DFT results

Cd2AlBiO6 [R3]; r2SCAN0; computed smallest direct gap 2.909 eV